Calculated properties

At the r2SCAN meta-GGA level, BaAu$_4$As$_3$ (No. 123) shows a permittivity at 633 nm (ε1) of 1.7 and a permittivity at 633 nm (ε2) of 20.

At the r2SCAN+rVV10 level, Ca$_2$IrAl (No. 160) shows a permittivity at 633 nm (ε1) of 0.70 and a permittivity at 633 nm (ε2) of 9.7.

According to r2SCAN+rVV10, PtTe (P42/mmc) has a permittivity at 633 nm (ε1) of 22 and a permittivity at 633 nm (ε2) of 12.

According to r2SCAN meta-GGA, TaNbNi (No. 46) has a permittivity at 633 nm (ε1) of -4.2 and a permittivity at 633 nm (ε2) of 27.